Calculated properties

r2SCAN gives ilmenite KSbO₃ a CBM effective mass of 0.48 m_e.
r²SCAN, without spin-orbit coupling, over all directions gives GaGeO₃ [P3̄1m, trigonal] a CBM effective mass of 0.30 m_e.
r2SCAN predicts that Mg3HgS4 [P-43m] has a CBM effective mass of 0.24 m_e.
r²SCAN+rVV10, without spin-orbit coupling, over all directions predicts that spinel MgSc₂Se₄ has a CBM effective mass of 0.57 m_e.
r²SCAN+rVV10 predicts that CsGaS₂-mC16 [C2/c, monoclinic] has a CBM effective mass of 0.81 m_e.
r2SCAN gives orthorhombic ZnGeN₂ [Pna2₁, orthorhombic] a CBM effective mass of 0.21 m_e.
HSE06 with spin-orbit coupling where it matters, over all directions gives CuTaO3 [C2/m] a CBM effective mass of 4.72 m_e.
r²SCAN+rVV10 gives scheelite-type SrMoO₄ a CBM effective mass of 2.88 m_e.
HSE06 with spin-orbit coupling where it matters, over all directions predicts that In₂Si₂O₇ [C2/m, monoclinic] (carriers: electrons) has a CBM effective mass of 0.39 m_e.
HSE06 with spin-orbit coupling where it matters, over all directions predicts that wurtzite-derived Zn₃WN₄ has a CBM effective mass of 0.93 m_e.
r²SCAN+rVV10, without spin-orbit coupling, over all directions predicts that YInO3 [P63cm] has a CBM effective mass of 0.41 m_e.
HSE06 with spin-orbit coupling where it matters, over all directions gives YVO₄ [I4₁/amd, tetragonal] a CBM effective mass of 1.13 m_e.
HSE06 with spin-orbit coupling where it matters, over all directions gives Y₃Ga₅O₁₂ garnet a CBM effective mass of 0.35 m_e.
r²SCAN, without spin-orbit coupling, over all directions gives LiZnBO3 [Cc] a CBM effective mass of 0.55 m_e.
HSE06 with spin-orbit coupling where it matters, over all directions predicts that ZnBeGe₂N₄ [Pc, monoclinic] has a CBM effective mass of 0.29 m_e.
HSE06 with spin-orbit coupling where it matters, over all directions gives β-ZrMo₂O₈ a CBM effective mass of 1.65 m_e.
r²SCAN+rVV10 gives RaTiO₃ [R3m, rhombohedral] a CBM effective mass of 2.39 m_e.
HSE06 with spin-orbit coupling where it matters, over all directions gives monazite-type SrCrO₄ a CBM effective mass of 8.57 m_e.
r²SCAN+rVV10 gives pyrochlore Gd₂Zr₂O₇ a CBM effective mass of 0.81 m_e.
r²SCAN+rVV10 gives ZnBeO2 [Pna21] a CBM effective mass of 0.40 m_e.
HSE06 with spin-orbit coupling where it matters, over all directions predicts that Mg₆TiO₈ [Fm3̄m, cubic] has a CBM effective mass of 3.97 m_e.
r²SCAN+rVV10 predicts that TlScF6 [R-3] has a CBM effective mass of 0.91 m_e.
r²SCAN, without spin-orbit coupling, over all directions predicts that Rb₂PtC₂ [P3̄m1, trigonal] has a CBM effective mass of 0.33 m_e.
r²SCAN+rVV10, without spin-orbit coupling, over all directions gives wurtz-stannite Li₂CdGeO₄ a CBM effective mass of 0.37 m_e.